When orthorhombic PRuZn (Pnma, no. 62) is calculated with r2SCAN, the Ru 4d partial density of states at the Fermi level per eV per Ru atom is 0.52, the Zn 3d partial density of states at the Fermi level per eV per Zn atom is 0.009 and the P 3p partial density of states at the Fermi level per eV per P atom is 0.22. We ran r2SCAN on tetragonal Hf3Ru4Zn (P4/mmm, no. 123) and found that its Hf 5d partial density of states at the Fermi level per eV per Hf atom is 0.28, its Ru 4d partial density of states at the Fermi level per eV per Ru atom is 0.41 and its Zn 3d partial density of states at the Fermi level per eV per Zn atom is 0.026. We ran r2SCAN on cubic CrMnNbTa (F-43m, no. 216) and found that its Ta 5d partial density of states at the Fermi level per eV per Ta atom is 0.24, its Nb 4d partial density of states at the Fermi level per eV per Nb atom is 0.26, its Cr 3d partial density of states at the Fermi level per eV per Cr atom is 0.74 and its Mn 3d partial density of states at the Fermi level per eV per Mn atom is 0.48. We ran r²SCAN+U on rhombohedral IrNi2O6Tl (R3, no. 146) and found that its Tl 6s partial density of states at the Fermi level per eV per Tl atom is 0.064, its Tl 6p partial density of states at the Fermi level per eV per Tl atom is 0.025, its Ni 3d partial density of states at the Fermi level per eV per Ni atom is 0.041, its Ir 5d partial density of states at the Fermi level per eV per Ir atom is 0.81 and its O 2p partial density of states at the Fermi level per eV per O atom is 0.12.